| Compound | Symmetry | Case | Method | Remark | Result |
|---|---|---|---|---|---|
| NiAs-type magnesium telluride | - | biaxial ε∥ = +1.5%, (11-20) plane | DFT (PBEsol) | - | E(ε) − E(0) 3.222 meV/atom; mean in-plane stress σ∥ (positive = tensile) 1.319 GPa |
| Mg2NiPd | Fm-3m | lattice fixed to that of Mg2NiCu | PET-OMat-S (machine-learned potential) | without LO-TO splitting | ω_max(Γ) 310 cm-1 |